Computed values

| crystal | space group | case | theory | remark | result |
|---|---|---|---|---|---|
| LiGaS2 | P-3m1 | +1.5% biaxial strain in the (0001) plane | PBEsol | - | static dielectric constant ε0 22.2 |
| CuAlSiSe4 | Ama2 | - | PBEsol | doubtful: it includes the strain energy of another functional's geometry | ΔE relative to the I-4 configuration 136.6 meV per atom |